DFT results

## KCo3Fe(PO4)3 [Pnnm]
r²SCAN+U results
average volume per atom: 12.4 A^3/atom